Q: What does r2SCAN meta-GGA give for Ag at the Σ5 (001) twist grain boundary in fcc Ir (one solute atom per 0.74 nm²) (remark: not checked against measurements)?
A: The free-surface segregation energy, ΔE_seg^FS, relative to substitutional solute in bulk Ir, with the solute where cleavage leaves it (negative = segregation favored) is -1.78 eV.